DFT results

When a neutral H interstitial in HfGe5N8 in I-4 (28-atom cell, from the pure elements) is calculated with WC (remark: doubtful: it includes the strain energy of another functional's geometry), the E$_{f}$ is 0.7 eV.
When a neutral Se vacancy in Zn2SeTe in R3m (28-atom cell, from the pure elements) is calculated with SevenNet-l3i5+D3(BJ) (machine-learned potential), the E$_{f}$ is 3.3 eV.
When a neutral Sb vacancy in Al4SbAs3 in P-43m (32-atom cell, from the pure elements) is calculated with PBEsol+D3(BJ) (remark: doubtful: it includes the strain energy of another functional's geometry), the E$_{f}$ is 4.0 eV.
When a neutral Mg interstitial in MgZn$_{2}$O$_{3}$ in P3m1, no. 156 (24-atom supercell under +0.75% (0001) biaxial strain ({111} of the parent cubic lattice), pure-element chemical potentials) is calculated with PBE+D3(BJ) (remark: doubtful: it includes the strain energy of another functional's geometry), the E$_{f}$ is 1.6 eV.
When a neutral Mg vacancy defect (site 1 of 2) in Mg$_{2}$BiSb$_{3}$O$_{12}$ in Cmm2, no. 35 (36-atom cell, μ$_{i}$ = μ$_{i}$(pure element)) is calculated with r2SCAN, the E$_{f}$ is 10.7 eV.
We ran PBEsol on a neutral Sn interstitial in AuSn$_{4}$ in C2/c, no. 15 (supercell of 30 atoms, under gold-rich conditions) and found that its E$_{f}$ is 1.9 eV.
When a neutral O vacancy defect (next to 1 Ti and 1 Zr) in Ba$_{3}$ZrTi$_{2}$O$_{9}$ in Cmm2, no. 35 (30-atom cell, μ$_{i}$ = μ$_{i}$(pure element)) is calculated with PBE (remark: doubtful: it includes the strain energy of another functional's geometry), the E$_{f}$ is 5.9 eV.
We ran PET-OMAD-S (machine-learned potential) on a neutral S interstitial in ordered Hf$_{0.5}$Zr$_{0.5}$S$_{2}$ in P2/m, no. 10 (24-atom cell, μ$_{i}$ = μ$_{i}$(pure element)) (remark: doubtful: it includes the strain energy of another functional's geometry) and found that its E$_{f}$ is 1.0 eV.
We ran r2SCAN on a neutral Ga-on-As antisite defect in CuPt-ordered GaP$_{0.5}$As$_{0.5}$ (28-atom cell, μ$_{i}$ = μ$_{i}$(pure element)) and found that its E$_{f}$ is 2.5 eV.
We ran LDA on a neutral Ta vacancy defect in TiTaAl$_{4}$ in Amm2, no. 38 (36-atom cell, μ$_{i}$ = μ$_{i}$(pure element)) and found that its E$_{f}$ is 1.1 eV.
We ran PET-OMat-S (machine-learned potential) on a neutral Sn vacancy defect in K$_{4}$SnTe$_{4}$ in P$\bar{4}$3m, no. 215 (36-atom cell, μ$_{i}$ = μ$_{i}$(pure element)) and found that its E$_{f}$ is 3.0 eV.
We ran SCAN on neutral H at an interstitial site in Zr$_{2}$As$_{3}$Se in P4mm, no. 99 (24-atom cell, μ$_{i}$ = μ$_{i}$(pure element)) (remark: doubtful: it includes the strain energy of another functional's geometry) and found that its E$_{f}$ is 1.1 eV.
When a neutral C interstitial in HfNb3C4 in R-3m (32-atom cell, from the pure elements) is calculated with PBEsol, the E$_{f}$ is 4.5 eV.
We ran PBE on a neutral Mg vacancy in Li3Mg2 in P-1 (35-atom cell, Li-rich) and found that its E$_{f}$ is 0.6 eV.
When a neutral W-on-Mo antisite defect in WMoSeTe$_{3}$ in P3m1, no. 156 (24-atom cell, μ$_{i}$ = μ$_{i}$(pure element)) is calculated with rev-vdW-DF2, the E$_{f}$ is 0.6 eV.
We ran PBE on a neutral Ga vacancy defect in InAl$_{2}$GaO$_{6}$ in R3, no. 146 (40-atom cell, μ$_{i}$ = μ$_{i}$(pure element)) and found that its E$_{f}$ is 8.6 eV.